DFT results

| Formula | System | Theory | Remark | log10 of the W(110)/La₂O₃ uptake rate ratio at 150 °C | log10 of the W(110)/La₂O₃ uptake rate ratio at 250 °C | log10 of the W(110)/La₂O₃ uptake rate ratio at 350 °C |
|---|---|---|---|---|---|---|
| bare W(110) versus hydroxylated hexagonal La2O3(0001), with 10.0 OH per nm² | initial uptake of tetrakis(dimethylamido)hafnium with no inhibitor, precursor at 10 Pa | transition-state theory on optB88-vdW//r2SCAN+rVV10 (no better than guessing on published processes) | r2SCAN+rVV10 missed its lab check on sticking probabilities; first steps on ideal surfaces, not a film's selectivity; the slab has a lower form; this approach missed its lab check on selectivity; uptake on W(110) may be too high | 0.0 | 0.0 | 0.0 |